OH-terminated α-cristobalite SiO<sub>2</sub>(101) with 4.9 single Si-OH groups per nm², band of the symmetric C-H stretch of CH3 bonded to C (6 modes per cell) at the reacting site after the step O-H* + Hf(NEt2)4 → O-Hf(NEt2)3* + HNEt2, 1.6 nm² cell by r²SCAN+rVV10 (remark: such values missed their lab check in r2SCAN+rVV10; the product may have lower forms) → harmonic vibrational frequency (intensity-weighted average) 3014 cm-1, anharmonic wavenumber estimated from a Morse potential 2886 cm-1, harmonic band position after H → D exchange 2166 cm-1